Calculated properties

PET-OMAD-S (machine-learned potential) run on tetragonal InSe (I4/mcm, #140) finished: lowest optical phonon at the zone centre (negative if imaginary) = -30.95 cm⁻¹
PBEsol run on tetragonal ZrGeSi₂O₈ (I4̄, #82) finished: lowest optical phonon at the zone centre (negative if imaginary) = -70.38 cm⁻¹